Calculated properties

NaScSe2 (R-3m) was studied in r2SCAN meta-GGA, where its electron effective mass m* equals 0.64 m0.
Within r2SCAN+rVV10, LuCuTe₂ (P3m1, #156) is found to have an average volume per atom of 26.9 Å3/atom.
Within r2SCAN meta-GGA, Rh₃InSnSe₂ (R3̄m, #166) is found to have a total magnetic moment per atom of 0.00 μB/atom.
CeMg2Si2-type BaPd₂As₂ was studied in r2SCAN meta-GGA, where its ρ equals 7.45 g cm⁻³, its formation energy ΔEcp relative to the most competing phases equals -13 meV per atom, its atomisation energy per atom equals 4.05 eV/atom and its Fermi-level density of states equals 0.25 per eV per atom.